According to DFT-HSE06, Cu7Tl (Fm-3m) has a volume of 13.5 Å³/atom.
At the DFT-PBEsol level, Ge7Si (P-4m2) shows a volume of 22.4 Å³/atom.